Task: estimate the r2SCAN result for an O atom (bonded to 2 In and 1 Zn; 2.59 Å from the defect) at interstitial H (charge +1; as a hydroxyl; nearest metals Zn at 2.4 Å, In at 2.8 Å, In at 2.8 Å, In at 2.9 Å and In at 3.2 Å) in a-In-Zn-O (cation ratio In:Zn = 2:1) (remark: such values missed their lab check; a learned potential made the glass).
Answer: quadrupole coupling C_Q of ¹⁷O 2.80 MHz and field-gradient asymmetry η 0.83

Q: What does r2SCAN give for Mg on Si's site next to N on O's site in α-quartz SiO2 (space group P3221) (in its lowest form at each charge) (remark: not checked against measurements)?
A: The relaxation volume (charge 0) is -8.0 Å³.